DFT results

formula, space group, case, functional, remark, result
Nb3B2, "P4/mbm, No. 127", -, HSE06, -, density of states within about 0.4 eV of the Fermi level 0.238 states/eV per atom
FeIr7, Fm-3m, "neutral Ir vacancy (site 1 of 3), 32-atom cell", r²SCAN, -, density of states within about 0.4 eV of the Fermi level 0.863 states/eV per atom; spin polarisation near the Fermi level 1.94 %; largest spin moment on one atom 3.357 μB
ZrPdIn5, "P4/mmm, No. 123", "platinum at the palladium position, 1/4 substitution", HSE06, -, density of states within about 0.4 eV of the Fermi level 0.391 states/eV per atom
As10Te3, R-3m, -, LDA, -, density of states within about 0.4 eV of the Fermi level 0.174 states/eV per atom
Sn2Si7C, "R3m, No. 160", "neutral tin vacancy (next to 3 C and 1 Si), 40-atom supercell", mBEEF, -, density of states within about 0.4 eV of the Fermi level 0.162 states/eV per atom
Sc2PBi, "P6_3/mmc, No. 194", "tin at the bismuth position, 1/8 substitution", r²SCAN, -, density of states within about 0.4 eV of the Fermi level 0.479 states/eV per atom
RuCoCu4Au3, Imm2, -, r²SCAN, -, density of states within about 0.4 eV of the Fermi level 0.506 states/eV per atom; spin polarisation near the Fermi level -41.23 %; largest spin moment on one atom 2.181 μB
Sn3Ge2Si7, "Cm, No. 8", "aluminum at the tin position (next to 3 Si and 1 Sn), 11.1% Al-doped", HSE12s, -, density of states within about 0.4 eV of the Fermi level 0.043 states/eV per atom
Ti3Ir4In, "P4/mmm, No. 123", "neutral titanium vacancy (site 3 of 3), 32-atom supercell", r2SCAN+SOC, -, density of states within about 0.4 eV of the Fermi level 0.502 states/eV per atom
Sc4ZrO, "P-1, No. 2", -, HSE12, -, density of states within about 0.4 eV of the Fermi level 0.651 states/eV per atom
SnGe2, I41/amd, "Al substituting for Sn, 1 in 10", PBEsol, -, density of states within about 0.4 eV of the Fermi level 0.160 states/eV per atom
BaMg9Al3, "P-1, No. 2", -, r2SCAN-L, -, density of states within about 0.4 eV of the Fermi level 0.402 states/eV per atom
CaMgY2, "P4mm, No. 99", "cadmium at the calcium position, 1/8 substitution", SG4, -, density of states within about 0.4 eV of the Fermi level 1.231 states/eV per atom
Cu3ZnF8, Cm, "Ag substituting for Cu (site 2 of 3), 1 in 9", PBEsol, "doubtful: the cells may be in different spin or electronic states, so their differences needn't come from the stated change", density of states within about 0.4 eV of the Fermi level 0.358 states/eV per atom; spin polarisation near the Fermi level -49.04 %; net spin moment of the cell 7.214 μB
Ca6As3O2, Fmmm, -, HISS, -, density of states within about 0.4 eV of the Fermi level 0.450 states/eV per atom
YPdZnGe2, "I-4m2, No. 119", -, HSE12s, -, density of states within about 0.4 eV of the Fermi level 0.180 states/eV per atom
Ba2AlTe4, "P2_1/m, No. 11", -, vdW-DF3-opt2, "doubtful: the k-points may have missed a band edge, or a crossing of bands", density of states within about 0.4 eV of the Fermi level 0.050 states/eV per atom
W5Al2C3, "R-3m, No. 166", "molybdenum at the tungsten position (site 3 of 3), 1/20 substitution", rev-vdW-DF2, "doubtful: the cells may differ in a second way, such as a distortion that only some of them made, so their differences needn't come from the stated change", density of states within about 0.4 eV of the Fermi level 0.601 states/eV per atom
Y3Ta6ON11, "Cm, No. 8", middle pair, PBEsol, -, density of states within about 0.4 eV of the Fermi level 0.203 states/eV per atom
Nb4ZnAlC2, P-6m2, "W substituting for Nb (site 1 of 2), 1 in 16", HSE06, -, density of states within about 0.4 eV of the Fermi level 0.355 states/eV per atom
LaYGaAl, F-43m, "neutral Al vacancy, 32-atom cell", HSE06, -, density of states within about 0.4 eV of the Fermi level 0.406 states/eV per atom
Ta2CSeTe, "P3m1, No. 156", "phosphorus at the carbon position, 1/7 substitution", r2SCAN+D3(BJ), -, density of states within about 0.4 eV of the Fermi level 0.243 states/eV per atom
K2NbRuO6, "Fm-3m, No. 225", "neutral potassium vacancy, 30-atom supercell", rMS-RPBEl, -, density of states within about 0.4 eV of the Fermi level 0.458 states/eV per atom
ZrPd14Au, P4/mmm, "neutral C interstitial, 32-atom cell", GAM, -, density of states within about 0.4 eV of the Fermi level 0.943 states/eV per atom